crystal, symmetry, case, expt., functional, remark, result
GaAlO3, R-3, "Co-for-Ga substitution (Co_Ga), 1 of 8 replaced", -, PBEsol, -, net μ_spin per cell 4 μB; maximum site-projected spin moment 2.793 μB
SnGeSi(010) surface, Cm, 4.2 Å thick hydrogen-passivated film, -, PBEsol, -, calculated direct band gap 1.910 eV
Z-phase NbCrN(100) surface, -, 6.0 Å thick layer, -, vdW-DF-cx, -, density of electronic states g(E) within roughly 0.2 eV on either side of the Fermi level 0.816 states/eV per atom
AuCuSn2(11-20) surface, P-6m2, 4.2 Å thick layer, -, r2SCAN, -, calculated E_gap 0.00 eV
CoP, Pnma, "Ni substituting for Co, 1 in 16", -, PBEsol, -, density of electronic states g(E) within roughly 0.4 eV on either side of the Fermi level 0.503 states/eV per atom
cubic Ag2O, Pn-3m, "(111) surface, 11.1 Å film", -, PBE, -, ⟨d_NN⟩ 2.082 angstrom; slab thickness d between the centres of the outermost atoms 9.702 angstrom; minimum interatomic distance 2.048 angstrom
CoCu, P-3m1, "Ag-for-Cu substitution (Ag_Cu) (next to 3 Co and 9 Cu), 8.33% Ag-doped", -, PBE, -, lattice parameter a 2.541 angstrom; c 12.59 angstrom; mean distance between the dopant and its 12 nearest neighbours 2.602 angstrom; lattice volume change on a per-atom basis 2.305 %
ZnI2O6, P3, "neutral I vacancy (site 2 of 2), 27-atom cell", -, HSEsol, -, calculated ε(lowest unoccupied) − ε(highest occupied) 0.000 eV; net μ_spin per cell 1 μB; maximum site-projected spin moment 0.114 μB
MgCdZn4O6, P3m1, -, -, SevenNet-0 (machine-learned potential), -, E_f -1.57 eV per atom
brownmillerite Sr2In2O5, Ima2, "P-for-O substitution (P_O) (site 3 of 3), 10% P-doped", -, r2SCAN+rVV10, -, net μ_spin per cell 1 μB; maximum site-projected spin moment 0.336 μB
ZnGeSb2, P-4m2, -, -, rev-vdW-DF2, doubtful, mean Fermi speed 5.130 10⁵ m/s
ordered Mg0.2Zn0.8O, R3m, -, -, PBEsol, -, E_f -1.72 eV per atom
ordered PbTe0.5Se0.5, P4/mmm, -, -, PBEsol, -, mean atomic volume 30.9 A^3/atom
FeTi2S2Se2, C2/m, -, -, r2SCAN, -, mean atomic volume 16.4 A^3/atom
NiNb2S5, Cmcm, "2D form, thickness 1 layer", -, PBE, -, electron work function 5.54 eV
MnP-type NiSi, Pnma, "(100) surface, 5.1 Å film", NiSi (Pnma): work function = 4.82 eV, LDA, -, electron work function 5.09 eV